First-principles data

BeZr4Ta2Br12 in P-1 by r2SCAN+rVV10 → formation energy -1.22 eV atom⁻¹
La3AsN in Cmcm by DFT (r2SCAN) → formation energy -1.31 eV atom⁻¹
BaHgMg₃Te₅ in No. 198 by r2SCAN+rVV10 → formation energy -1.02 eV atom⁻¹
CaHfN₁₁OY₁₀ in No. 123 by r2SCAN+rVV10 → formation energy -2.13 eV atom⁻¹
N₃₉Nb₆Ti₃₀W in No. 162 by DFT (r2SCAN) → formation energy -1.75 eV atom⁻¹
ZnV₂O₆ (zinc metavanadate) in No. 60 by r2SCAN+rVV10 → formation energy -2.38 eV atom⁻¹
Al₂O₉Te₂ in No. 167 by DFT (r2SCAN) → formation energy -1.86 eV atom⁻¹
B₂O₃ (boron trioxide) in No. 7 by DFT (r2SCAN) → formation energy -2.51 eV atom⁻¹ [expt.: B2O3 (phase not stated): formation enthalpy -1273.5 kJ/mol (298.15 K)]
AuBPd₃ in No. 221 by DFT (r2SCAN) → formation energy -0.14 eV atom⁻¹
Al₂Ge₂NaNi₂O₁₂Sb in No. 5 by r2SCAN+U → formation energy -2.13 eV atom⁻¹
MnO₂ (manganese dioxide) in No. 61 by r2SCANh → formation energy -1.87 eV atom⁻¹ [expt.: MnO2 (phase not stated): formation enthalpy -520 kJ/mol, or -1.796 eV/atom (298 K)]
LuHO (lutetium oxyhydride) in No. 62 by DFT (r2SCAN) → formation energy -2.44 eV atom⁻¹
Cl₁₅Li₃₁MnO₈S in No. 99 by PBE0 → formation energy -1.89 eV atom⁻¹
C₂NbTa in No. 194 by DFT (r2SCAN) → formation energy -0.33 eV atom⁻¹
BBe₄PS₄ in No. 31 by DFT (r2SCAN) → formation energy -1.00 eV atom⁻¹
ZnAlP3 in Pnn2 by DFT (r2SCAN) → formation energy -0.40 eV atom⁻¹